First-principles data

## orthorhombic BaYAuSi₃ [Fmmm]
r2SCAN meta-GGA results
wavelength of the dip in R(λ): 420 nm
reflectance at the dip: 42 %

## orthorhombic Ca₂YZn₄Ge₄ [Immm]
r2SCAN meta-GGA results
wavelength of the dip in R(λ): 730 nm
reflectance at the dip: 41 %

## CaYRh2 [P4/mmm]
r2SCAN meta-GGA results
wavelength of the dip in R(λ): 440 nm
reflectance at the dip: 34 %

## rhombohedral BaMg₂Ag₄Al [R3̄m]
r2SCAN meta-GGA results
wavelength of the dip in R(λ): 610 nm
reflectance at the dip: 55 %

## orthorhombic CsTl₄Sb₂ [Cmmm]
r2SCAN+rVV10 results
wavelength of the dip in R(λ): 470 nm
reflectance at the dip: 47 %

## orthorhombic CaLaPtZn [Amm2]
r2SCAN meta-GGA results
wavelength of the dip in R(λ): 510 nm
reflectance at the dip: 42 %

## tetragonal TiMnNi₂Pt₂Al₂ [P4̄m2]
r2SCAN meta-GGA results
wavelength of the dip in R(λ): 650 nm
reflectance at the dip: 47 %

## La2Co2Cl [P-6m2]
r2SCAN meta-GGA results
wavelength of the dip in R(λ): 700 nm
reflectance at the dip: 35 %

## tetragonal Nb₃Mo₂Rh [P4/mmm]
r2SCAN meta-GGA results
wavelength of the dip in R(λ): 400 nm
reflectance at the dip: 53 %

## orthorhombic LaMg₅Ge₂ [Immm]
r2SCAN meta-GGA results
wavelength of the dip in R(λ): 540 nm
reflectance at the dip: 53 %

## ZrNiZn2 [F-43m]
r2SCAN meta-GGA results
wavelength of the dip in R(λ): 520 nm
reflectance at the dip: 41 %

## monoclinic Y₆PtAs₂Se₃ [C2/m]
r2SCAN meta-GGA results
wavelength of the dip in R(λ): 580 nm
reflectance at the dip: 21 %

## tetragonal ScHf₂AgN [P4/mmm]
r2SCAN meta-GGA results
wavelength of the dip in R(λ): 550 nm
reflectance at the dip: 46 %

## LaRhAl2 [Cmcm]
r2SCAN meta-GGA results
wavelength of the dip in R(λ): 500 nm
reflectance at the dip: 46 %

## Ca2Ga2Ge [C2/m]
r2SCAN meta-GGA results
wavelength of the dip in R(λ): 700 nm
reflectance at the dip: 51 %

## tetragonal Zr₄NiBi₂ [I4/mcm]
r2SCAN meta-GGA results
wavelength of the dip in R(λ): 450 nm
reflectance at the dip: 42 %

## orthorhombic HfTi₂P [Cmcm]
r2SCAN meta-GGA results
wavelength of the dip in R(λ): 520 nm
reflectance at the dip: 45 %

## rhombohedral CaHfBi₂ [R3m]
r2SCAN+rVV10 results
wavelength of the dip in R(λ): 600 nm
reflectance at the dip: 36 %

## BaRuIrP2 [I-4m2]
r2SCAN meta-GGA results
wavelength of the dip in R(λ): 460 nm
reflectance at the dip: 34 %

## β-U₂N₃
r2SCAN meta-GGA results
wavelength of the dip in R(λ): 660 nm
reflectance at the dip: 26 %

## orthorhombic La₆ScZn₅ [Cmmm]
r2SCAN meta-GGA results
wavelength of the dip in R(λ): 540 nm
reflectance at the dip: 58 %

## tetragonal LaPd₂Ge₂ [I4/mmm]
r2SCAN meta-GGA results
wavelength of the dip in R(λ): 400 nm
reflectance at the dip: 33 %

## orthorhombic SrHf₂S₄ [Cmcm]
r2SCAN meta-GGA results
wavelength of the dip in R(λ): 470 nm
reflectance at the dip: 21 %

## tetragonal BaCa₂LaCu [P4/mmm]
r2SCAN meta-GGA results
wavelength of the dip in R(λ): 420 nm
reflectance at the dip: 48 %

## monoclinic La₃AuAl₃ [C2/m]
r2SCAN meta-GGA results
wavelength of the dip in R(λ): 740 nm
reflectance at the dip: 54 %

## ZrIr2Zn [Fm-3m]
r2SCAN meta-GGA results
wavelength of the dip in R(λ): 520 nm
reflectance at the dip: 36 %

## tetragonal BaMgRhZn₂ [P4/mmm]
r2SCAN meta-GGA results
wavelength of the dip in R(λ): 460 nm
reflectance at the dip: 34 %

## tetragonal Ti₃CrRh₂ [P4/mmm]
r2SCAN meta-GGA results
wavelength of the dip in R(λ): 550 nm
reflectance at the dip: 49 %

## monoclinic NbTeSe₂ [P2/m]
r2SCAN+rVV10 results
wavelength of the dip in R(λ): 410 nm
reflectance at the dip: 29 %

## rhombohedral BaAu₉Bi₂ [R3̄m]
r2SCAN meta-GGA results
wavelength of the dip in R(λ): 460 nm
reflectance at the dip: 51 %

## tetragonal MgRuIn₄ [I4/mcm]
r2SCAN meta-GGA results
wavelength of the dip in R(λ): 610 nm
reflectance at the dip: 49 %

## Pt2NbGa [P63/mmc]
r2SCAN meta-GGA results
wavelength of the dip in R(λ): 410 nm
reflectance at the dip: 48 %